First-principles data

| Crystal | System | Theory | Remark | Segregation energy from a substitutional site in bulk Cu (negative if bound) [eV] |
|---|---|---|---|---|
| Mo at the Σ5 (310)[001] symmetric tilt grain boundary in fcc Cu | substituting for Cu 2.7 Å from the boundary plane, one solute atom per 0.81 nm² | DFT-r2SCAN | this method missed its lab check | -0.22 |